| compound | space group | functional | absorption of a small sphere in water (400 to 700 nm) [μm²/μm³] | absorption of a small sphere in water (700 to 1350 nm) [μm²/μm³] |
|---|---|---|---|---|
| iridium aluminum boride (Ir₄AlB₃) | Pmmm | r²SCAN | 11 | 7.9 |
| RuZnSn₄ intermetallic | I4/mcm | r²SCAN | 7.4 | 2.2 |
| scandium titanium platinum nitride (Sc₂TiPtN) | P4/mmm | r²SCAN | 15 | 8.1 |
| CaPd2Ag4 | I4/mmm | r²SCAN | 27 | 4.8 |
| HfTaMo₂ intermetallic | P4/mmm | r²SCAN | 16 | 3.5 |
| lithium barium osmium oxide (LiBa₃Os₂O₉) | P6₃/mmc | r²SCAN | 9.1 | 3.6 |
| Ba₂IrAu intermetallic | P2₁/m | r²SCAN | 18 | 8.8 |
| Hf₆RuAl₂ intermetallic | P6̄2m | r²SCAN | 13 | 5.5 |
| NbNiRhIn | F-43m | r²SCAN | 8.9 | 3.5 |
| RuCuZn₂ intermetallic | Fm3̄m | r²SCAN | 20 | 6.3 |
| La6P5Te | C2/m | r2SCAN+rVV10 | 9.6 | 2.1 |
| Sc₃Ir₃Ge₂Si | P6̄2m | r²SCAN | 15 | 4.0 |